Computed values

At the r2SCAN meta-GGA level, CaNi₃B₂ (space group P6/mmm, #191) shows a plasma energy of 4.29 eV, an RMS Fermi velocity of 4.27 ×10⁵ m/s, a resistivity–mean free path product (ρλ) of 13.8 ×10⁻¹⁶ Ω m², a ħω_p,min of 2.83 eV, a highest plasma frequency ω_p in any direction of 6.26 eV and a ρ_0λ along the best axis of 8.19 ×10⁻¹⁶ Ω m².